{"compound": "Ac2SrS2H4", "space_group": "I4/mmm, tetragonal", "method": "HSE06 hybrid DFT", "calculated min. direct gap [eV]": 2.833}
{"compound": "AlSr2AsO6", "space_group": "Fm-3m, cubic", "method": "DD-r2SCANH", "calculated min. direct gap [eV]": 4.570}
{"compound": "Cs2PoBr2Cl4", "space_group": "I4/mmm, tetragonal", "method": "DFT-LDA", "harmonic mean of the directional hole effective masses [m₀]": 1.574}
{"compound": "InAl3P2Sb2", "space_group": "R3m", "method": "r2SCAN+D4+SOC", "harmonic mean of the directional hole effective masses [m₀]": 0.231}